{"formula": "Ga-site Mg with added H close to the a-HfO₂/a-InGa₃Zn₂O₈ interface", "case": "a-InGa₃Zn₂O₈ side of interface 1, d = 2.9 Å", "xc": "DFT-HSE06", "remark": "one site in one model; its depth differs with its charge; not checked against measurements", "E_b (positive if bound) vs. interstitial H 4.9 Å into amorphous InGa₃Zn₂O₈, E_F at the valence band maximum of amorphous InGa₃Zn₂O₈ [eV]": -0.01}